We ran HSE06 (relaxed in HSE06) on the Cl_O defect in a-In-Zn-O (In/Zn = 1/2) (O position with first-shell Zn at 1.96, 2.03 Å and In at 2.06, 2.46 Å in the undefected host, EF at the CB minimum, (1/2)Cl2 and (1/2)O2 as energy references) (remark: a learned potential made the glass; not checked against measurements; one site in one model; includes a lasting rearrangement of the glass) and found that its ΔEf (charge +1) is 0.92 eV.
When the aqueous cleavage of the Si-N bond of Si(OH)3-N(SiH3)2 (a cluster model of silicon nitride) by acetic acid (3 further explicit waters, etchant at 1 mol/L, associative path) is calculated with r2SCAN-D4/SMD//B3LYP-D4 (remark: this method missed its lab check), the Gibbs free energy of the reactant complex relative to the separated reactants at 25 °C is 10.3 kJ/mol, the first transition-state free energy referenced to the reactants at infinite separation (silicon–oxygen bond formation, 25 °C) is 71.9 kJ/mol, the G(adduct intermediate) − G(separated reactants) at 25 °C is 45.1 kJ/mol, the Gibbs free energy change ΔG on going from the separated reactants to the second TS (Si–N scission) at 25 °C is 47.3 kJ/mol and the ΔG of the product complex vs. separated reactants (25 °C) is 0.9 kJ/mol.
We ran ωB97M-V//ωB97X-D3(BJ) on the gas-phase protolysis MoH2Cp2 + (CH3)2NNH2 → MoH(CH3N(CH3)NH)Cp2 + H2 (remark: this method missed its lab check on transition metals' reaction enthalpies) and found that its ΔH_rxn at 298 K is 58.9 kJ/mol, its Gibbs free energy change for the reaction at 100 °C and 1 bar is 81.7 kJ/mol, its Gibbs free energy change for the reaction at 200 °C and 1 bar is 87.9 kJ/mol, its Gibbs free energy change for the reaction at 300 °C and 1 bar is 93.8 kJ/mol and its Gibbs free energy change for the reaction at 400 °C and 1 bar is 99.5 kJ/mol.
We ran DFT-r2SCAN on an interstitial Ta impurity in hydrogenated silicon carbonitride dielectric (amorphous SiCN:H, [H] = 39 at.%) (charge +2 e, most stable site in each amorphous cell, cell-averaged) (remark: this method missed its lab check; the glass is a bond-switching model) and found that its shortest interatomic distance from Ta is 1.85 Å.
When the reaction CH3* + H* → CH4(g) (recombinative desorption) at two bonded surface atoms (In-CH3 and N-H) on otherwise uncovered (10-10) surface of InN (cell cross-section 1.61 nm² parallel to the surface) is calculated with r2SCAN+rVV10, the TS distance between the C and H atoms that become bonded is 1.37 Å, the transition-state interatomic distance of the In–C bond broken in the reaction is 2.46 Å, the transition-state interatomic distance of the N–H bond broken in the reaction is 1.42 Å and the lower-bound estimate of the transition structure's imaginary frequency is 1566 1/cm.
When aqueous-phase [Sn(HPO4)(OH)3(H2O)2]− (octahedral, singlet, ligand bound by 1 phosphoryl O, protonated at phosphoryl O; ligand, in any protonation state: phosphate) is calculated with B3LYP-D4/C-PCM with no outer waters, the Sn–O bond length to the phosphoryl donor is 2.081 Å, the smallest Sn–O bond length to a hydroxido ligand is 2.018 Å, the longest Sn–O(hydroxide) bond length is 2.023 Å, the shortest Sn–Ow bond distance is 2.253 Å and the maximum Sn–O distance to coordinated water is 2.261 Å.
We ran DFT-HSE06 on the zinc–vacancy complex (Zn_{Ga}–V_{O}) in beta-gallia (No. 12) (charge 0, spin 1/2, on the O site with 3 Ga at a mean 1.91 Å and the Ga site with 6 O at a mean 2.00 Å, about C1 symmetry, nucleus: O with 3 Ga at 1.85 to 1.91 Å, 3.47 Å from the atom with the most spin) (remark: this charge is never the stable one) and found that its smallest-magnitude principal value of the ¹⁷O hyperfine tensor is -14.3 MHz, its intermediate-magnitude principal value of the ¹⁷O hyperfine tensor is -14.4 MHz, its ¹⁷O principal hyperfine coupling constant (largest in magnitude) is -20.3 MHz and its core contribution to the ¹⁷O Fermi contact term is 1.13 MHz.
When yttrium incorporated on the germanium sublattice (Y_{Ge}) in α-quartz germanium oxide (charge 0, spin 1/2, about C1 symmetry, nucleus: Ge with 4 O at 1.73 to 1.81 Å, 1.81 Å from the atom with the most spin) is calculated with r2SCAN on HSE06 geometries (remark: a lower, rearranged state exists; the isotropic part lacks core polarization), the ⁷³Ge isotropic HF parameter a is 20.0 MHz and the anisotropic ⁷³Ge hyperfine coupling constant b (A∥ = a + 2b) is 0.44 MHz.
We ran DFT-HSE06 on gold incorporated on the cadmium sublattice (Au_{Cd}) in CdMg3Te4 (No. 215) (chemically ordered alloy) (remark: a further charge may be stable) and found that its q_max (stable charge states) is 0.00 e and its lowest value of q among the stable charge states is -1 e.
We ran optB88-vdW//rev-vdW-DF2 on the surface reaction MoO2Cl2(a) → MoOCl2(a) + O(a) on the Si termination of Mo3Si(110) in the presence of 8.9 preadsorbed Si atoms per nm² (1.35 nm² of surface per periodic cell) (remark: the same calculation in rev-vdW-DF2 missed its lab check on clean surfaces' barriers; an adsorbed state may be short-lived) and found that its barrier height from the adsorbed reactant to the transition state is 0.41 eV.
We ran PBEsol on HSE06 geometries on Au on Al's site in wurtzite AlN (P63mc) (charge +1, spin 3/2, about C3v symmetry, nucleus: Al with 4 N at 1.87 to 1.89 Å, 3.17 Å from the atom with the most spin, mean of 6 alike) (remark: the isotropic part lacks core polarization) and found that its ²⁷Al Fermi contact coupling A_iso is -1.55 MHz and its ²⁷Al anisotropic hyperfine constant b (A∥ = a + 2b) is 0.56 MHz.
We ran DFT-HSE06 on copper incorporated on the yttrium sublattice (Cu_{Y}) in C-type yttrium(III) oxide (Y site with 6 O ligands, mean bond length 2.28 Å, net spin moment 1 μB when the charge is +1 and 2 μB when it is 0, metastable geometry at charge 0) (remark: such energies were too low in their lab check) and found that its classical (Franck-Condon) emission energy for radiative electron capture at charge +1 is 3.32 eV.
We ran HSE06 ΔSCF on r2SCAN geometries on an In atom (with a share of the trapped electrons; neighbours O at 2.13, 2.21, 2.41 and 2.52 Å; nearest metal In at 2.87 Å; 5.37 Å from the defect) at interstitial H (charge -1; as a hydroxyl; nearest metals Ga at 2.3 Å, Zn at 2.6 Å, In at 2.7 Å, Ga at 2.7 Å and Ga at 3.0 Å) in amorphous In-Ga-Zn-O (In:Ga:Zn = 3:2:1) (remark: not checked against measurements; a learned potential made the glass; it may ionize in a larger cell; metals trap two of the electrons, and in HSE06 such forms are almost never as stable as charge +1; without the cell's charged background, about 0.2 eV higher per unit of positive charge) and found that its In 3d core-level shift (CLS) from the mean In binding energy in the pristine film is -0.46 eV.
We ran a mean-field microkinetic model on optB88-vdW//rev-vdW-DF2 (worse than guessing on published processes) on thermal ALD of CoSi2 on Si-terminated CoSi2(111) from Co(CH2CHCH2)(CO)3, then SiCl4, then H2 (doses: 10 Pa for 2 s then 100 Pa for 10 s then 100 Pa for 10 s, with 5 s purges) (remark: this model missed its lab check; growth from the precursor alone may be false; the model has no sink for the precursor's carbon, so any that stays limits growth; unlimited, CVD-like growth from an endless supply of gas, off the film's composition, with solid C favoured) and found that its net Co loading per cycle at T = 300 °C is 0.76 atoms/nm² and its net Co loading per cycle at T = 400 °C is 14 atoms/nm².
When Mo at the symmetric Σ9 (221)[1-10] tilt GB in Ir (fcc) (replacing Ir, 1.13 solute atoms per nm²) is calculated with PBEsol + Landauer transport (remark: the same calculation in r2SCAN missed its lab check on pure metals' clean boundaries; may not be converged), the solute contribution to the specific grain boundary resistance is 0.046 fΩ m², the specific resistance (resistance × area) is 0.656 fΩ m², the mean reflection coefficient for electrons is 56.4 % and the G/A (Landauer) is 0.8606 ×10¹⁵ S/m².
When η2-CuAl(001) (Al/Cu-terminated, axes b < c < a) with a C2H5 adlayer (1.23 nm² of surface per periodic cell) is calculated with r2SCAN+rVV10//rev-vdW-DF2 (remark: not checked against measurements; the surface itself rearranges; at best metastable in rev-vdW-DF2; a forced packing, past saturation; may be far too high, as forms that rebuild the surface were set aside), the integral formation energy per adsorbate at 9.7 nm⁻², CH4(g)/H2(g) references is 1.93 eV.